[r2SCAN] TlBiS2 (R-3m): density ρ = 7.26 g/cm3, energy relative to competing phases = -24 meV atom⁻¹, cohesive energy = 3.06 eV/atom
[PBEsol] Co2Ni2Zn (I4/mmm): density ρ = 9.22 g/cm3, N(EF) = 0.86 per eV per atom
[r2SCAN+U] RbMo2F6 (I-4m2): density ρ = 3.91 g/cm3, energy relative to competing phases = 132 meV atom⁻¹
[r2SCAN] BaThO3 (Pnma): density ρ = 7.58 g/cm3, energy relative to competing phases = 10 meV atom⁻¹, cohesive energy = 6.93 eV/atom [lab value: BaThO3 (phase not stated): density = 7.66 g/cm³]
[r2SCAN+rVV10] CuSb2Xe4F20 (I-4): density ρ = 4.24 g/cm3, energy relative to competing phases = 0 meV atom⁻¹, cohesive energy = 2.65 eV/atom
[r2SCAN+rVV10] NiBrCl2 (P2/m): density ρ = 3.62 g/cm3, energy relative to competing phases = 59 meV atom⁻¹, cohesive energy = 3.04 eV/atom
[PBE] CrMnB (Fddd): density ρ = 7.19 g/cm3, energy relative to competing phases = -7 meV atom⁻¹, cohesive energy = 5.15 eV/atom, N(EF) = 0.72 per eV per atom
[r2SCAN] HfTiO4 (Cmmm): density ρ = 7.01 g/cm3, energy relative to competing phases = 63 meV atom⁻¹, cohesive energy = 7.25 eV/atom [lab value: HfTiO4 (Pbcn): density = 7.21 g/cm³]
[r2SCAN] Co2NiB (I-4): density ρ = 8.44 g/cm3, cohesive energy = 5.20 eV/atom, N(EF) = 0.631 per eV per atom
[r2SCAN] Nd4N2Se3 (C2/c): density ρ = 6.43 g/cm3, energy relative to competing phases = -28 meV atom⁻¹
[r2SCAN] Ca3SiN (Pm-3m): density ρ = 2.46 g/cm3, energy relative to competing phases = 78 meV atom⁻¹, cohesive energy = 3.89 eV/atom, N(EF) = 0.58 per eV per atom
[r2SCAN] CsCl-type HfCo: density ρ = 12.39 g/cm3, cohesive energy = 5.96 eV/atom, N(EF) = 0.38 per eV per atom
[PBE] Ti5Rh (C2/m): density ρ = 5.80 g/cm3, energy relative to competing phases = 15 meV atom⁻¹, cohesive energy = 5.65 eV/atom, N(EF) = 1.36 per eV per atom
[r2SCAN+rVV10] Rb7Br9 (P2/m): density ρ = 3.86 g/cm3, energy relative to competing phases = 22 meV atom⁻¹, cohesive energy = 2.93 eV/atom
[r2SCAN] Sr2LuVO6 (Cmc21): density ρ = 5.38 g/cm3, energy relative to competing phases = 83 meV atom⁻¹, cohesive energy = 6.18 eV/atom
[r2SCAN+rVV10] VNi3P (P4/nmm): density ρ = 7.77 g/cm3, energy relative to competing phases = 67 meV atom⁻¹, cohesive energy = 5.09 eV/atom, N(EF) = 0.79 per eV per atom